Calculated properties

We ran r2SCAN+rVV10 on a sheet of CoSe (two layers, parallel, Se over a hollow) and found that its electron work function is 4.51 eV. When a nanosheet of PSe2Ti2 (two layers, parallel, Se over P) is calculated with r2SCAN+D3(BJ), the electron work function is 5.44 eV.